First-principles data

[DLPNO-CCSD(T)/CBS//B3LYP-D4 plus ωB97M-V/SMD solvation] the aqueous cleavage of the Si-N bond of SiF3-N(SiH3)2 (a cluster model of silicon nitride) by OH⁻, 3 further explicit waters, etchant at 1 mol/L, associative path (remark: this method missed its lab check; no saddle was found, so a constrained structure stands in for it; in ωB97M-V/SMD it lies below a neighboring minimum, so is no barrier from that side): Gibbs energy of the first transition state relative to the separated reactants (Si-O forms and H transfer, 25 °C) = 37.1 kJ/mol
[ωB97M-V/SMD//B3LYP-D4] hydrolysis of the Si–Ge bond in the SiGe cluster model SiH(GeH3)(SiH3)-GeH3 by H2O in aqueous solution, +3 explicit H2O, pure H2O, associative (remark: this method missed its lab check; in ωB97M-V/SMD it lies below a neighboring minimum, so is no barrier from that side): Gibbs energy of the first transition state relative to the separated reactants (Si-O forms and 2 H transfers, 25 °C) = 114.5 kJ/mol
[PBE0-D3(BJ)/SMD//B3LYP-D4] Ge–Ge bond scission in the Ge model cluster GeH2(GeH3)–GeH3 by F⁻(aq), direct reaction in 1 M etchant without forming an adduct, 3 extra explicit solvent waters (remark: this method missed its lab check; no saddle was found, so a constrained structure stands in for it): Gibbs energy of the first transition state relative to the separated reactants (Ge-F forms and Ge-Ge breaks, 25 °C) = 148.4 kJ/mol
[r2SCAN-D4/SMD//B3LYP-D4] hydrolysis of the Si–O bond in the SiO2 cluster model Si(OH)3-OSiH3 by H2O in aqueous solution, +3 explicit H2O, pure H2O, associative (remark: this method missed its lab check; in ωB97M-V/SMD it lies below a neighboring minimum, so is no barrier from that side): Gibbs energy of the first transition state relative to the separated reactants (Si-O forms, 25 °C) = 51.8 kJ/mol, Gibbs energy of the second transition state relative to the separated reactants (2 H transfers, 25 °C) = 65.2 kJ/mol, Gibbs energy of the third transition state relative to the separated reactants (H transfer, 25 °C) = 67.9 kJ/mol